r²SCAN ΔSCF on r²SCAN+rVV10 geometries gives a surface Ti atom (bonded to 3 O, and to O and C of the adsorbate; 0.7 Å above the adsorbate-free surface's top heavy atom) beside intact adsorbed benzaldehyde on TiN(111) covered by 2/3 ML O + 1/3 ML OH, both on the N sites that continue the bulk lattice (θ = 1.08 nm⁻²) (remark: its lab check passed, but had no case like this; an idealized termination; a bond of the surface opens) a ΔBE(Ti 2p3/2) vs. the substrate peak of 0.69 eV, an initial-state component of the Ti 2p3/2 binding energy shift with respect to the substrate line of 0.13 eV and a final-state term of ΔEB(Ti 2p3/2) relative to the substrate peak of 0.56 eV. PBEsol ΔSCF on r²SCAN+rVV10 geometries gives a surface Ti atom (bonded to H and 8 Si; level with the adsorbate-free surface's top heavy atom) beside intact adsorbed SiHMe3 on clean (001) face of TiSi2 in the C54 structure (θ = 0.64 nm⁻²) (remark: its lab check passed, but had no case like this; the thin slab distorts; the surface is metastable, as it has a lower form; at best metastable, as a reacted form is lower) a ΔBE(Ti 2p3/2) vs. the substrate peak of 0.40 eV.